compound; space group; case; functional; remark; formation energy [eV per atom]
CrPbZnMgO6; No. 146; -; PBEsol; -; -1.70
LiHTe; No. 26; -; WC; -; -0.38
Ti2W3Ni; C2; -; AM05; doubtful: it includes the strain energy of another functional's geometry; 0.17
HgCdSSe; No. 156; -; HSE06; -; -0.49
SnCdCu2Se3Te; No. 39; -; AM05; doubtful: it includes the strain energy of another functional's geometry; -0.21
CaPt2AlSi; P4/nmm; -; AM05; -; -0.99
In4NaI5; No. 166; -; LAK; doubtful: it includes the strain energy of another functional's geometry; -0.95
Pt3Co2Fe; No. 8; -; optPBE-vdW; doubtful: it includes the strain energy of another functional's geometry; -0.01
Cu3SrBa2As3; No. 155; R32 order with 58% unlike pairs; r²SCAN+SOC; -; -0.90
MnV2; No. 164; -; r2SCAN; -; -0.10
TlAuSc2; No. 123; -; optB88-vdW; -; -0.59
C10H18Br2N4Se2Sn; No. 2; -; r²SCAN+D3(BJ); -; -0.19
CoAl6Ge2; P-62m; P-62m order with 42% unlike pairs; r2SCAN; -; 0.04
Zn2HgBa; No. 160; -; vdW-DF-cx; -; -0.27
CuPt2Zr; No. 139; -; PBEsol; -; -0.84
NiTaSrAs2; No. 119; -; r2SCAN; -; -0.73
GaZn2AgS4; No. 40; -; r²SCAN-L; doubtful: it includes the strain energy of another functional's geometry; -0.73
ScPtAuAl; F-43m; -; RPA@r²SCAN; -; -0.89
Mo2HfSe8; No. 164; -; rev-vdW-DF2; -; -0.24
AlGa6NSb6; No. 44; -; LDA; doubtful: it includes the strain energy of another functional's geometry; -0.12
CoPt2NiSc4; No. 166; -; PET-OMat-S (machine-learned potential); -; -0.83
LiCu2F6; P321; -; PBEsol; doubtful; -1.75
Al2Ga5N7; No. 44; Imm2 order with 29% unlike pairs; r2SCAN; -; -0.95
Al3InAsSb3; No. 38; -; r2SCAN; -; -0.31